DFT results

r2SCAN ΔSCF on r2SCAN+rVV10 geometries run on β-Si3N4 (0001) facet functionalized with NH2 at 6.0/nm² and NH at 6.0/nm², C atom (in a molecule with no bond to the surface; bonded to 3 H and C; one of 3 alike) of intact adsorbed dicobalt hexacarbonyl tert-butylacetylene, coverage 0.67 per nm² (remark: not checked against measurements) finished: core-level C 1s binding-energy shift (relative to C bonded to 3 H and C in gaseous CCTBA) = -0.94 eV, initial-state part of the C 1s shift (relative to C bonded to 3 H and C in gaseous CCTBA) = -0.20 eV, final-state (screening) part of the C 1s shift (relative to C bonded to 3 H and C in gaseous CCTBA) = -0.74 eV
HSE06 ΔSCF on r2SCAN+rVV10 geometries run on fluorinated monoclinic HfO2(-111), with 18.3 F per nm², C atom (bonded to H, 2 C and Mg; C-C 1.42 Å, C-Mg 2.31 Å; one of 5 alike) of intact adsorbed MgCp2, coverage 0.76 per nm² (remark: not checked against measurements; the surface is metastable, as it has a lower form; partly dissociated, with a bond stretched by over 18%; a bond of the surface opens) finished: core-level C 1s binding-energy shift (relative to C bonded to H, 2 C and Mg in gaseous MgCp2) = 0.72 eV
PBEsol ΔSCF on r2SCAN+rVV10 geometries run on amorphous SiO2 with 4.1 OH groups/nm², C atom (in a molecule with no bond to the surface; bonded to 3 H and N; one of 10 alike) of intact adsorbed Ta(NMe2)5, coverage 0.69 per nm² (remark: not checked against measurements; one small patch, and a learned potential made the glass; the surface is metastable, as it has a lower form; at best metastable, as a reacted form is lower) finished: core-level C 1s binding-energy shift (relative to C bonded to 3 H and N in gaseous Ta(NMe2)5) = -0.16 eV
PBEsol ΔSCF on r2SCAN+rVV10 geometries run on Ru(0001), with a full layer of H in fcc hollows, C atom (in a molecule with no bond to the surface; bonded to 2 H and 2 C; one of 2 alike) of intact adsorbed Ru(EtCp)2, coverage 0.99 per nm² (remark: not checked against measurements) finished: core-level C 1s binding-energy shift (relative to C bonded to 2 H and 2 C in gaseous Ru(EtCp)2, after adding the adsorbate-free surface's work function) = -0.99 eV
r2SCAN ΔSCF on r2SCAN+rVV10 geometries run on bare Cu(111) surface, C atom (bonded to 3 H and C; one of 2 alike) of intact adsorbed SiH3(NEt2), coverage 1.14 per nm² (remark: not checked against measurements; the hole is probably overscreened in this small cell) finished: core-level C 1s binding-energy shift (relative to C bonded to 3 H and C in gaseous SiH3(NEt2), after adding the adsorbate-free surface's work function) = -0.78 eV, final-state (screening) part of the C 1s shift (relative to C bonded to 3 H and C in gaseous SiH3(NEt2), after adding the adsorbate-free surface's work function) = -2.00 eV
r2SCAN ΔSCF on r2SCAN+rVV10 geometries run on bixbyite In2O3 exposing an adsorbate-free (111) plane, C atom (bonded to 3 H and C) of intact adsorbed EtSH, coverage 0.56 per nm² (remark: not checked against measurements; at best metastable, as a reacted form is lower) finished: core-level C 1s binding-energy shift (relative to C bonded to 3 H and C in gaseous EtSH) = -0.30 eV, initial-state part of the C 1s shift (relative to C bonded to 3 H and C in gaseous EtSH) = 0.83 eV, final-state (screening) part of the C 1s shift (relative to C bonded to 3 H and C in gaseous EtSH) = -1.13 eV
all-electron r2SCAN ΔSCF on r2SCAN+rVV10 geometries run on gaseous isopropanol (iPrOH), C atom (bonded to H, O and 2 C), isolated molecule finished: core-level C 1s binding-energy shift (relative to C bonded to 4 H in gaseous CH4) = 1.38 eV
PBEsol ΔSCF on r2SCAN+rVV10 geometries run on p(2×2) asymmetric-dimer reconstruction of clean Ge(100), C atom (bonded to 2 H and 2 C) of intact adsorbed EtCOOH, coverage 0.78 per nm² (remark: not checked against measurements; less sure, as electrons probably drifted into a level that the hole pulls down) finished: core-level C 1s binding-energy shift (relative to C bonded to 2 H and 2 C in gaseous EtCOOH) = -0.61 eV
r2SCAN ΔSCF on r2SCAN+rVV10 geometries run on amorphous InGaZnO4 with 6.9 OH per nm², C atom (in C5HF6O2; bonded to O and 2 C; one of 2 alike) of reacted hexafluoroacetylacetone (enol) (split into C5HF6O2 (on Ga) and H (on O)), coverage 0.86 per nm² (remark: not checked against measurements; one small patch, and a learned potential made the glass; the surface is metastable, as it has a lower form; other products may be lower; less sure, as electrons probably drifted into a level that the hole pulls down) finished: core-level C 1s binding-energy shift (relative to C bonded to O and 2 C in gaseous Hhfac, a mean over 2 such atoms) = -1.80 eV, final-state (screening) part of the C 1s shift (relative to C bonded to O and 2 C in gaseous Hhfac, a mean over 2 such atoms) = -1.45 eV
PBEsol ΔSCF on r2SCAN+rVV10 geometries run on buckled-dimer Si0.5Ge0.5(100)p(2×2) surface without adsorbates, C atom (bonded to 2 F and C, and to Ge of the surface) of intact adsorbed hexafluorobutadiene, coverage 0.82 per nm² (remark: not checked against measurements; one random arrangement of the alloy) finished: core-level C 1s binding-energy shift (relative to C bonded to 2 F and C in gaseous C4F6) = -2.50 eV
RPBE ΔSCF on r2SCAN+rVV10 geometries run on bare Pd(111) surface, C atom (in CO; bonded to O, and to 3 Pd of the surface) of reacted Mo(CO)6 (split into C5MoO5 (on Pd) and CO (on Pd)), coverage 0.95 per nm² (remark: not checked against measurements; other products may be lower) finished: core-level C 1s binding-energy shift (relative to C bonded to O and Mo in gaseous hexacarbonylmolybdenum, after adding the adsorbate-free surface's work function) = -2.43 eV
r2SCAN ΔSCF on r2SCAN+rVV10 geometries run on (2×1)-reconstructed Si(100) surface with one Si–OH and one Si–H per dimer, all Si–OH on the same side of the row, C atom (in C12H31MoN4; bonded to N and 3 C; one of 2 alike) of reacted Mo(NtBu)2(NMe2)2 (turned into C12H31MoN4 (with H from the slab, on O)), coverage 0.42 per nm² (remark: not checked against measurements; the surface is metastable, as it has a lower form; other products may be lower) finished: core-level C 1s binding-energy shift (relative to C bonded to N and 3 C in gaseous Mo(NtBu)2(NMe2)2) = -0.24 eV, initial-state part of the C 1s shift (relative to C bonded to N and 3 C in gaseous Mo(NtBu)2(NMe2)2) = 0.57 eV, final-state (screening) part of the C 1s shift (relative to C bonded to N and 3 C in gaseous Mo(NtBu)2(NMe2)2) = -0.81 eV
HSE06 ΔSCF on r2SCAN+rVV10 geometries run on bare wurtzite ZnO(10-10), C atom (in CH3; bonded to 3 H, and to Zn of the surface; one of 2 alike) of the adsorbed product of the step AlMe2* → AlMe* + Me* (earlier: AlMe3 monomer dissociates at its bond to Me), coverage 0.75 per nm² (remark: not checked against measurements; the product may have lower forms) finished: core-level C 1s binding-energy shift (relative to C bonded to 3 H and Al in gaseous AlMe3) = -1.87 eV
RPBE ΔSCF on r2SCAN+rVV10 geometries run on TiN(111) with a full NH adlayer extending the nitrogen sublattice, C atom (in C6H18N3Zr; bonded to 3 H and N; one of 6 alike) of the adsorbed product of the step N-H* + Zr(NMe2)4 → N-Zr(NMe2)3* + HNMe2, coverage 1.08 per nm² (remark: not checked against measurements; an idealized termination; the product may have lower forms; the hole is probably overscreened in this small cell) finished: core-level C 1s binding-energy shift (relative to C bonded to 3 H and N in gaseous Zr(NMe2)4, a mean over 8 such atoms, after adding the adsorbate-free surface's work function) = -2.37 eV
all-electron r2SCAN ΔSCF on r2SCAN+rVV10 geometries run on gaseous acetaldehyde (MeCHO), C atom (bonded to 3 H and C), isolated molecule finished: core-level C 1s binding-energy shift (relative to C bonded to 4 H in gaseous CH4) = 0.62 eV
PBEsol ΔSCF on r2SCAN+rVV10 geometries run on bare Rh(111), C atom (bonded to 3 H and S) of intact adsorbed MeSH, coverage 1.01 per nm² (remark: not checked against measurements; at best metastable, as a reacted form is lower) finished: core-level C 1s binding-energy shift (relative to C bonded to 3 H and S in gaseous MeSH, after adding the adsorbate-free surface's work function) = -1.43 eV
PBEsol ΔSCF on r2SCAN+rVV10 geometries run on bare Mo(110), C atom (bonded to 3 H and N; C-N 1.45 Å) of intact adsorbed Mo(NMe2)4, coverage 0.89 per nm² (remark: not checked against measurements; partly dissociated, with a bond stretched by over 18%; the hole is probably overscreened in this small cell; a charge-transfer final state, so the main line may lie higher) finished: core-level C 1s binding-energy shift (relative to C bonded to 3 H and N in gaseous Mo(NMe2)4, after adding the adsorbate-free surface's work function) = 0.52 eV
PBEsol ΔSCF on r2SCAN geometries run on 4H-SiC (space group #186), pair made of a fluorine-on-carbon substitution and a germanium-on-silicon substitution, 4H polytype, charge +3, on the C site with 4 Si at 1.88 to 1.90 Å and the Si site with 4 C at 1.89 to 1.90 Å, atom: C with 3 Si at 1.88 to 1.93 Å and 1 Ge at 1.89 Å, 1.9 Å from the defect (remark: such values missed their lab check) finished: core-level C 1s binding-energy shift (relative to the same site in the perfect crystal) = 1.48 eV, core-level C 1s binding-energy shift (relative to the mean over C's sites in the perfect crystal) = 1.51 eV
PBEsol ΔSCF on r2SCAN+rVV10 geometries run on bare a-Al2O3 surface, C atom (in CH3; bonded to 3 H, and to Al of the surface) of reacted GaMe3 (split into C2H6Ga (on O) and CH3 (on Al)), coverage 0.90 per nm² (remark: not checked against measurements; one small patch, and a learned potential made the glass; other products may be lower) finished: core-level C 1s binding-energy shift (relative to C bonded to 3 H and Ga in gaseous GaMe3) = -0.79 eV
r2SCAN ΔSCF on r2SCAN+rVV10 geometries run on bare Al(111) surface, C atom (in C4F4; bonded to F and 2 C; C-F 1.34 Å, C-C 1.35 to 1.48 Å) of reacted hexafluorobutadiene (split into 2 × F (on Al) and C4F4 (on Al)), coverage 0.91 per nm² (remark: not checked against measurements; other products may be lower) finished: core-level C 1s binding-energy shift (relative to C bonded to 2 C and F in gaseous C4F6, after adding the adsorbate-free surface's work function) = -4.80 eV, initial-state part of the C 1s shift (relative to C bonded to 2 C and F in gaseous C4F6, after adding the adsorbate-free surface's work function) = -1.64 eV, final-state (screening) part of the C 1s shift (relative to C bonded to 2 C and F in gaseous C4F6, after adding the adsorbate-free surface's work function) = -3.16 eV
r2SCAN ΔSCF on r2SCAN+rVV10 geometries run on bare Ir(111) surface, C atom (in CH3; bonded to 3 H, and to 2 Ir of the surface; one of 2 alike) of reacted SiMe3(NHSiMe3) (split into C4H13NSi2 (on Ir) and 2 × CH3 (on Ir)), coverage 0.98 per nm² (remark: not checked against measurements; other products may be lower) finished: core-level C 1s binding-energy shift (relative to C bonded to 3 H and Si in gaseous SiMe3(NHSiMe3), after adding the adsorbate-free surface's work function) = 0.43 eV
r2SCAN ΔSCF on r2SCAN+rVV10 geometries run on GaAs(100)-(2×2), ending in As dimers with one H each, C atom (in C5H16NSi, which has no bond to the surface; bonded to 3 H and Si; C-Si 1.85 Å; one of 2 alike) of reacted SiMe3(NMe2) (turned into C5H16NSi (with H from the slab, with no bond to the surface)), coverage 0.78 per nm² (remark: not checked against measurements; other products may be lower) finished: core-level C 1s binding-energy shift (relative to C bonded to 3 H and Si in gaseous SiMe3(NMe2)) = 0.11 eV, initial-state part of the C 1s shift (relative to C bonded to 3 H and Si in gaseous SiMe3(NMe2)) = 1.69 eV, final-state (screening) part of the C 1s shift (relative to C bonded to 3 H and Si in gaseous SiMe3(NMe2)) = -1.58 eV
RPBE ΔSCF on r2SCAN+rVV10 geometries run on bare W(110) surface, C atom (bonded to O and 2 C, and to W of the surface; one of 2 alike) of intact adsorbed hexafluoroacetylacetone (enol), coverage 0.88 per nm² (remark: not checked against measurements) finished: core-level C 1s binding-energy shift (relative to C bonded to O and 2 C in gaseous Hhfac, a mean over 2 such atoms, after adding the adsorbate-free surface's work function) = -3.80 eV
HSE06 ΔSCF on r2SCAN+rVV10 geometries run on hydroxylated m-ZrO2(-111) slab with 4.5 bridge-bonded OH per nm² of surface, C atom (bonded to H, N and C) of intact adsorbed pyrrole, coverage 0.75 per nm² (remark: not checked against measurements) finished: core-level C 1s binding-energy shift (relative to C bonded to H, N and C in gaseous pyrrole) = -0.74 eV
r2SCAN ΔSCF on r2SCAN+rVV10 geometries run on OH-covered β-Ga2O3(010) (terminal hydroxyl density 5.8 nm⁻², bridging hydroxyl density 5.8 nm⁻²), C atom (in C11H25HfN3; bonded to 3 H and N; C-N 1.45 Å; one of 5 alike) of reacted HfCp(NMe2)3 (turned into C11H25HfN3 (with H2 from the slab, on O)), coverage 0.73 per nm² (remark: not checked against measurements; other products may be lower) finished: core-level C 1s binding-energy shift (relative to C bonded to 3 H and N in gaseous HfCp(NMe2)3) = 0.20 eV, initial-state part of the C 1s shift (relative to C bonded to 3 H and N in gaseous HfCp(NMe2)3) = 1.03 eV, final-state (screening) part of the C 1s shift (relative to C bonded to 3 H and N in gaseous HfCp(NMe2)3) = -0.83 eV
HSE06 ΔSCF run on nitrided SiO2 on the polar faces of 4H-SiC, C atom (bonded to 1 H at 1.09 Å, 1 C at 1.70 Å and 2 Si at 1.85 Å; 4.1 Å from the defect's centre; 0.1 Å into the amorphous SiO2 from the interface at the Si face (0001) of 4H-SiC) at an O vacancy with added 2 H (charge +2; 1.3 Å into the amorphous SiO2 from the interface at the Si face (0001) of 4H-SiC) in a stack (remark: atoms' shifts narrowly missed their lab check; one small model of the interface) finished: core-level C 1s binding-energy shift (relative to the same atom without the defect) = 2.32 eV
r2SCAN ΔSCF on r2SCAN+rVV10 geometries run on bare InP (110) substrate, C atom (bonded to H and 2 O) of intact adsorbed HCOOH, coverage 0.68 per nm² (remark: not checked against measurements; less sure, as electrons probably drifted into a level that the hole pulls down) finished: core-level C 1s binding-energy shift (relative to C bonded to H and 2 O in gaseous HCOOH) = -2.18 eV, final-state (screening) part of the C 1s shift (relative to C bonded to H and 2 O in gaseous HCOOH) = -3.37 eV
r2SCAN ΔSCF on r2SCAN+rVV10 geometries run on bare AlN (10-10) substrate, C atom (in C4H12N2Sn; bonded to 3 H and N; C-N 1.47 Å; one of 2 alike) of reacted Sn(NMe2)4 (split into C4H12N2Sn (on Al and N), C2H6N (on Al and N) and C2H6N (on Al)), coverage 0.59 per nm² (remark: not checked against measurements; other products may be lower) finished: core-level C 1s binding-energy shift (relative to C bonded to 3 H and N in gaseous Sn(NMe2)4) = -0.67 eV, initial-state part of the C 1s shift (relative to C bonded to 3 H and N in gaseous Sn(NMe2)4) = 0.52 eV, final-state (screening) part of the C 1s shift (relative to C bonded to 3 H and N in gaseous Sn(NMe2)4) = -1.19 eV
PBEsol ΔSCF on r2SCAN+rVV10 geometries run on bare anatase TiO2(101), C atom (in C3H7O; bonded to 3 H and C; one of 2 alike) of the adsorbed product of the step Ti(OiPr)4 → Ti(OiPr)3* + OiPr*, coverage 0.86 per nm² (remark: not checked against measurements; the product may have lower forms) finished: core-level C 1s binding-energy shift (relative to C bonded to 3 H and C in gaseous Ti(OiPr)4) = 0.01 eV
HSE06 ΔSCF on r2SCAN geometries run on HfZrO4 (space group Pc), C on O's site next to La on Hf's site, polar orthorhombic phase, Hf and Zr in alternate (001) planes, charge -1, on the O site with 2 Hf at 2.12 to 2.24 Å and 2 Zr at 2.15 to 2.26 Å, atom: C with 1 O at 1.55 Å, 2 Zr at 2.12 to 2.36 Å, 1 Hf at 2.13 Å and 1 La at 2.47 Å, part of the defect (remark: such values missed their lab check) finished: core-level C 1s binding-energy shift (relative to C on O's site at charge -2) = 2.65 eV
PBEsol ΔSCF on r2SCAN+rVV10 geometries run on (0001)-oriented hexagonal La2O3 with a hydroxylated surface carrying 10.0 OH sites per nm², C atom (in CHO2; bonded to H and 2 O) of reacted HCOOH (split into CHO2 (on La) and H (on O)), coverage 0.83 per nm² (remark: not checked against measurements; one of several forms of this termination; the surface is metastable, as it has a lower form; other products may be lower; a little less sure, as it converged slowly) finished: core-level C 1s binding-energy shift (relative to C bonded to H and 2 O in gaseous HCOOH) = -3.71 eV
HSE06 ΔSCF on r2SCAN+rVV10 geometries run on bare MgO (100) substrate, C atom (in C5H7O2; bonded to O and 2 C; one of 2 alike) of reacted acetylacetone (enol) (split into C5H7O2 (on Mg) and H (on O)), coverage 0.71 per nm² (remark: not checked against measurements; other products may be lower; less sure, as electrons probably drifted into a level that the hole pulls down) finished: core-level C 1s binding-energy shift (relative to C bonded to O and 2 C in gaseous Hacac, C-O 1.25 Å, C-C 1.43 to 1.50 Å) = -1.73 eV